Sc5Ga2As in No. 38 by r2SCAN meta-GGA -> NN Sc–As separation 2.73 Å, NN Sc–Ga separation 2.74 Å
Y6Ni2Zn in No. 71 by r2SCAN meta-GGA -> Ni–Ni nearest-neighbor distance 2.30 Å, NN Y–Ni separation 2.74 Å, NN Y–Zn separation 3.00 Å
Mg9Si5 in No. 167 by r2SCAN meta-GGA -> NN Mg–Si separation 2.69 Å
C14H14B2N2O12Pt in P-1 by r2SCAN+rVV10 -> NN H–O separation 0.97 Å, NN N–H separation 1.05 Å, NN H–C separation 1.08 Å, NN C–O separation 1.22 Å, NN B–O separation 1.35 Å, C–C nearest-neighbor distance 1.38 Å
Sc8In2Ga in No. 71 by r2SCAN meta-GGA -> NN Sc–Ga separation 2.72 Å, NN Sc–In separation 3.05 Å, Sc–Sc nearest-neighbor distance 3.09 Å
Y2Ag2USe6 in P-1 by r2SCAN+rVV10 -> NN Ag–Se separation 2.63 Å, NN U–Se separation 2.84 Å, NN Y–Se separation 2.84 Å
Y2RuAg in No. 225 by r2SCAN meta-GGA -> NN Y–Ag separation 3.03 Å, NN Y–Ru separation 3.03 Å
AcScO2S in P4mm by r2SCAN meta-GGA -> NN Sc–O separation 2.11 Å, NN Sc–S separation 2.50 Å, NN Ac–O separation 2.51 Å
Sc2CrFe3 in No. 194 by r2SCAN meta-GGA -> Fe–Fe nearest-neighbor distance 2.43 Å, NN Cr–Fe separation 2.55 Å, NN Sc–Fe separation 2.94 Å
Gd4FeO4Se4 in No. 12 by r2SCAN meta-GGA -> NN Fe–O separation 1.93 Å, NN Gd–O separation 2.23 Å, NN Fe–Se separation 2.65 Å, NN Gd–Se separation 3.03 Å
Rb3PbF6 in No. 14 by r2SCAN meta-GGA -> NN Pb–F separation 2.24 Å, NN Rb–F separation 2.71 Å
Ti4CrGe3 in No. 140 by r2SCAN meta-GGA -> Cr–Cr nearest-neighbor distance 2.50 Å, Ge–Ge nearest-neighbor distance 2.50 Å, NN Cr–Ge separation 2.55 Å, NN Ti–Ge separation 2.65 Å
Pd2AgB in R3m by r2SCAN meta-GGA -> NN Pd–B separation 2.12 Å, NN Pd–Ag separation 2.87 Å
Rb3AgBe2F8 in P-3m1 by r2SCAN meta-GGA -> NN Be–F separation 1.51 Å, NN Ag–F separation 2.42 Å, NN Rb–F separation 2.68 Å
Li3AtCl2 in No. 44 by r2SCAN meta-GGA -> NN Li–Cl separation 2.37 Å, NN Li–At separation 2.84 Å
LaMgAg2 in No. 194 by r2SCAN meta-GGA -> NN Mg–Ag separation 2.90 Å, NN La–Ag separation 3.12 Å